1. PbSiO4 (P2/c): PBE0 calculated electronic band gap 2.91 eV